DFT results

Calculations on the 5 O atoms (those within 4 Å of the defect) at interstitial H (charge -1; as H on metal; nearest metals Ga at 1.5 Å and In at 3.3 Å) in amorphous InGaZnO4 of low density (4.75 g/cm³) with r2SCAN meta-GGA (remark: not checked against measurements; a learned potential made the glass; usually not the lowest form at this charge; without the cell's charged background, about 0.2 eV higher per unit of positive charge) yield a mean initial-state O 1s binding-energy shift (relative to the same atoms without the defect) of -0.19 eV.